Task: estimate the PBEsol+DMFT result for MnTiTe₄ [C2/m] (+1.6% biaxial strain in the (100) plane, other dimensions held).
Answer: calculated band gap 0.0 eV